{"formula": "KNH₂ (potassium amide)", "sg": "P2₁/m", "xc": "HSE06", "theoretical bandgap in the monolayer limit [eV]": 3.51}
{"formula": "CaPtSi", "sg": "Pnma", "case": "(100) facet, top layer half a layer of Ca, then half a layer of Ca and Si", "xc": "r²SCAN", "Δz of surface Ca (positive away from the slab center) [Å]": -0.17}
{"formula": "Zn₂SnGeAs₄", "sg": "I4̄", "xc": "r²SCAN", "E_f [eV/atom]": -0.24}
{"formula": "beta-TiFeH", "sg": "Pmma", "case": "(101) facet, top layer half a layer of Ti₂H, then Fe", "xc": "r²SCAN", "electron work function [eV]": 3.10}